Computed values

Task: estimate the r2SCAN+U result for V3O7 (C2/c).
Answer: gravimetric capacity when filled with Li 66 mAh/g

Q: What does DFT (r2SCAN) give for a Ti3P-type Ta3Ge(1 0 0) slab?
A: The surface energy σ is 2.64 J m⁻².

Task: estimate the DFT (r2SCAN) result for Ir2Mn (Cmcm).
Answer: maximum local magnetic moment 3.45 Bohr magnetons, net magnetization 0.00 T, abs(P(EF)) 0.00 % and energy of the lowest non-ferromagnetic order relative to the ferromagnetic state -246 meV per magnetic atom

Q: What does DFT (r2SCAN) give for an Y2CaGe4O12(1 1 1) slab (P4/nbm)?
A: The surface energy σ is 1.24 J m⁻².

Task: estimate the r2SCAN+rVV10 result for ThGdSb2 (R-3m).
Answer: shear modulus G 40 GPa and Young's modulus 101 GPa

Task: estimate the G0W0 with spin-orbit coupling result for Bi2Pb4S7 (Cmcm).
Answer: calculated energy band gap 0.53 eV

Task: estimate the r2SCAN+rVV10 result for a Ru5TaSc4(2 1 5) slab (P4/mmm).
Answer: WF 3.77 eV

Task: estimate the r2SCAN+rVV10 result for a Zn11La3(0 3 1) slab (Immm).
Answer: surface energy σ 1.30 J m⁻²

Q: What does r2SCAN+rVV10 give for Al8Cu4Ho (I4/mmm)?
A: The formation energy is -0.34 eV per atom.

Q: What does DFT (r2SCAN) give for Mg2CdWO6 (P21)?
A: The volume is 10.8 Å³/atom.

Task: estimate the r2SCANh result for TlBi16Mg7O48 (Fmmm).
Answer: volume 12.8 Å³/atom

Task: estimate the DFT (r2SCAN) result for RhYSb (F-43m) (ISPIN = 1).
Answer: formation energy -1.05 eV per atom